Computed values

## CdO6SeTi (space group P312)
MACE-MPA-0 (machine-learned potential) results
V/N: 12.0 Å³ per atom